Calculated properties

Crystal  Case  Method  Remark  Lower limit of log10 of the uptake rate on TiN(100) over that on SiO2 (150 °C)  Lower limit of log10 of the uptake rate on TiN(100) over that on SiO2 (250 °C)  Lower limit of log10 of the uptake rate on TiN(100) over that on SiO2 (350 °C)  Upper limit of log10 of the uptake rate on TiN(100) over that on SiO2 (150 °C)  Upper limit of log10 of the uptake rate on TiN(100) over that on SiO2 (250 °C)  Upper limit of log10 of the uptake rate on TiN(100) over that on SiO2 (350 °C)
uncovered TiN(100) compared with amorphous SiO<sub>2</sub> having an OH density of 4.1 nm⁻²  initial uptake of Mo(C6H6)2 after the inhibitor acetylacetone (enol) (100 Pa; a full layer wherever it stays), precursor at 10 Pa  transition-state theory on optB88-vdW//r2SCAN+rVV10 (no better than guessing on published processes)  r2SCAN+rVV10 missed its lab check on sticking probabilities; first steps on ideal surfaces, not a film's selectivity; one patch of a glass that a learned potential made; the limits are for a further step that takes 1 s or no time; the slab has a lower form; this approach missed its lab check on selectivity; uptake on SiO2 may be too low; uptake on TiN(100) is rough  -42.7  -34.8  -29.2  -39.3  -29.1  -22.1